DFT results

* bare NiAl(110), surface Al atom (bonded to 6 Ni and 4 Al, and to Cl of the adsorbate; level with the adsorbate-free surface's top heavy atom; one of 4 alike) beside reacted Cl2 (split into 2 × Cl (on Al and Ni)), coverage 1.08 per nm²: r²SCAN ΔSCF on r²SCAN+rVV10 geometries (remark: its lab check passed, but had no case like this; other products may be lower) Al 2p3/2 binding energy shift relative to the substrate peak 0.18 eV, initial-state term of ΔEB(Al 2p3/2) relative to the substrate line 0.46 eV, Al 2p3/2 final-state shift vs. the substrate line -0.28 eV